Computed values

Task: estimate the r2SCAN+rVV10 result for polar orthorhombic (Pca21) ZrO2 with Ce on 6.25% of the cation sites ((111) film at +2% biaxial strain, one quasi-random Zr30Ce2O64 cell, uniform polarization reversal with the polar and spacer layers swapping roles) (remark: not checked against measurements).
Answer: ΔEsw (switching barrier) 20.5 meV per formula unit, energy of the switched state relative to the initial state, with the dopant sites unchanged 0.0 meV per formula unit, spontaneous polarisation along c, taken as half the switched charge 45.2 μC cm⁻² and out-of-plane spontaneous polarization 25.8 μC cm⁻²

Task: estimate the rev-vdW-DF2 result for CO adsorbed on the Rh(211) surface precovered with 15.0 × 10^14 O atoms/cm² (1.07 nm² cell) (remark: an adsorbed state may be short-lived; the search may have missed a lower arrangement of the layer).
Answer: smallest bond length between C of the adsorbate and Rh of the surface 2.05 Å and carbon–oxygen bond length in the adsorbate 1.15 Å

Q: What does harmonic transition-state theory on RPBE//rev-vdW-DF2 give for the decomposition of surface-bound SiBr₃N(CH₃)₂ to surface-bound N(CH₃)₂ and SiBr₃ on silicon-terminated tetragonal MoSi₂(112) (remark: only an estimate, as no saddle converged; the reactant is unbound in this method, so this means little)?
A: The decadic logarithm of the forward rate coefficient in s⁻¹ at 200 °C is 5.6, the decadic logarithm of the forward rate coefficient in s⁻¹ at 300 °C is 7.1 and the decadic logarithm of the forward rate coefficient in s⁻¹ at 400 °C is 8.1.

Task: estimate the ωB97X-D3(BJ) result for gaseous SnCl3(OMe)⁺ (doublet, cation of: trichloro(methoxo)tin).
Answer: largest Cl–Sn–O bond angle 100 deg